Simulation summary

Within HSE06, the (100) surface of PdTl2Br2Cl4 (I4/mmm) (6.9 Å film) is found to have an ionization potential of 7.70 eV. A sheet of Pt2S3Se was studied in HSE06, where its ionization potential equals 6.75 eV. Within r²SCAN+D3(BJ), the (100) ScIn₂AlN₄ surface (I4̄) (t_film = 9.6 Å) is found to have an ionization potential of 5.41 eV. the (100) CsHgBrI₂ surface (P2₁/m) (t_film = 7.8 Å) was studied in PBEsol, where its ionization potential equals 5.74 eV. Within HSE06, a neutral lutetium-on-scandium antisite (Lu_{Sc}) in a sheet of LuScS₂Br₂ (36 atoms per supercell) is found to have an ionization potential of 7.44 eV. the (010) CsNa₂F₃ surface (Immm) (t_film = 9.1 Å) was studied in LDA, where its ionization potential equals 6.29 eV. Within HSEsol, a (112̄0) thin film of ScInS₂ (slab thickness of about 7 Å, surface indexed in the ordered cell) is found to have an ionization potential of 5.28 eV. The (100) surface of K3H2F (Immm) (3.9 Å film) was studied in r2SCAN, where its ionization potential equals 3.79 eV. Within PBEsol, the (001) Ca₂CdO₃ surface (Immm) (t_film = 10.0 Å) is found to have an ionization potential of 3.49 eV. Within PBEsol, the (010) ZrTi₂SiO₈ surface (Cmmm) (t_film = 9.7 Å) is found to have an ionization potential of 6.78 eV. the (100) CaTiF₆ surface (C2/m) (t_film = 4.1 Å) was studied in r2SCAN, where its ionization potential equals 9.43 eV. Within r2SCAN, the (112̄0) RbMgSbBr₆ surface (P312) (t_film = 10.6 Å) is found to have an ionization potential of 6.79 eV. the (010) Sc₃GaAlN₅ surface (Imm2) (t_film = 4.4 Å) was studied in vdW-DF-cx, where its ionization potential equals 3.85 eV. A neutral Ge vacancy (site 1 of 2) in a sheet of SnGeSe2 (32-atom cell) was studied in HISS (remark: doubtful: the k-mesh, or the interpolation on it, may be too coarse), where its ionization potential equals 4.95 eV. Within HISS, the (11-20) surface of In4N3As (P3m1) (5.5 Å film) is found to have an ionization potential of 5.50 eV. the (100) NaAg₄Cl₅ surface (I4/mmm) (t_film = 5.8 Å) was studied in r2SCAN (remark: doubtful: the cells may differ in a second way, such as a distortion that only some of them made, so their differences needn't come from the stated change), where its ionization potential equals 5.62 eV. Within SG4, the (001) Sr₂SnS₃ surface (C2/c) (t_film = 4.0 Å) is found to have an ionization potential of 3.65 eV. Within PBEsol+D3(BJ), the (010) SrCuInSe₃ surface (P2₁/m) (t_film = 8.1 Å) is found to have an ionization potential of 5.09 eV. Within HSE06, the (010) Ag₂SiSe₃ surface (P2₁/c) (t_film = 10.3 Å) is found to have an ionization potential of 6.01 eV. the (110) SnSi₃C₂Ge₂ surface (Fmm2) (t_film = 4.9 Å) was studied in r2SCAN, where its ionization potential equals 4.85 eV. Within LDA, a 2D slab of SiC (R3m) (2 layers thick) (remark: doubtful) is found to have an ionization potential of 5.01 eV. In the lab, SiC (phase not stated) shows an ionisation energy of 6.5 eV (approximate value). the (001) ZnVO₃ surface (P1̄) (t_film = 10.0 Å) was studied in PBEsol, where its ionization potential equals 4.81 eV. Within r2SCAN, the (100) Ag₂HgGeTe₄ surface (I4̄2m) (t_film = 12.7 Å) is found to have an ionization potential of 5.64 eV. A (100) thin film of SrTeO₄ (approximately 8 Å thick, with Se on the outermost O sites) was studied in HSE06, where its ionization potential equals 6.44 eV.